When La₂GeAs [Cmcm] is calculated with r2SCAN meta-GGA, the electron-phonon resistivity at 300 K along the direction of highest conductivity is 62.15 μΩ-cm.